First-principles data

When Cs4BaNa7 (P-3m1) is calculated with DFT (LDA), the DOS within ~0.4 eV of EF is 0.746 states/eV per atom and the CsBa2–CsNa2 mixing energy (P63/mmc endmembers as reference) is 18.19 meV per atom.
We ran DFT (LDA) on tetragonal Ba2NbTiO6 (P4/mmm) and found that its DOS within ~0.4 eV of EF is 0.210 states/eV per atom.
When trigonal Sr3Zr2NbO9 (P-3m1) is calculated with DFT-PBE (remark: doubtful), the DOS within ~0.4 eV of EF is 0.200 states/eV per atom.
We ran DFT (LDA) on a neutral Rh vacancy (next to 10 Pt and 2 Rh) in Pt5Rh3 (I4/mmm) (under -0.5% of biaxial strain in the (001) plane, 32-atom cell) and found that its DOS within ~0.4 eV of EF is 1.546 states/eV per atom.